At the PBEsol level, F48 In7 Mg1 Nb8 (R-3) shows a calculated density of 3.09 g/cm3, a ΔE vs. competing phases of 18 meV per atom and a Fermi-level density of states of 0.38 per eV per atom. At the r²SCAN level, Ag8 Al1 Ba16 O32 Sc7 (I4/mmm) shows a calculated density of 5.78 g/cm3, a ΔE vs. competing phases of 10 meV per atom and a cohesive energy Ec of 5.46 eV/atom. At the r2SCAN+rVV10 level, Ba2 O4 Ti1 (I4/mmm) shows a calculated density of 6.06 g/cm3, a ΔE vs. competing phases of -10 meV per atom and a cohesive energy Ec of 6.31 eV/atom. Measurements on Ba2 O4 Ti1 (P21/c) find a density of 5.3 g/cm³ (pycnometric). At the r²SCAN level, As2 Mg1 O6 (P-31m) shows a calculated density of 5.00 g/cm3, a ΔE vs. competing phases of -49 meV per atom and a cohesive energy Ec of 4.49 eV/atom.